r2SCAN meta-GGA run on Pca2₁ Hf0.5Zr0.5O2 with 3.12% Be on cation sites, compensated by vacancies on 1.56% of O sites, on a (111) polar-phase template at -2% epitaxial strain, in its own energetically favored orientation, one Zr16Hf15BeO63 quasirandom configuration (remark: not checked against measurements) finished: pseudocubic short-axis length = 5.013 angstrom, intermediate edge length of the pseudocubic cell = 5.055 angstrom, maximum pseudocubic lattice parameter = 5.224 angstrom